First-principles data

Task: estimate the LDA result for the manganese arsenide MnAs in #194 (started as wurtzite) (remark: not the ground state; doubtful).
Answer: ⟨v$_{F}$⟩ 3.277 10⁵ m/s

Q: What does PBEsol give for the zirconium nitride ZrN in #194 (remark: doubtful)?
A: The ⟨v$_{F}$⟩ is 4.751 10⁵ m/s.